Computed values

formula & space group & functional & average distance between each Sb atom and its closest neighbour [Å] \\
\hline
In4Al2B2Sb5As3 & Imm2 & r2SCAN & 2.388 \\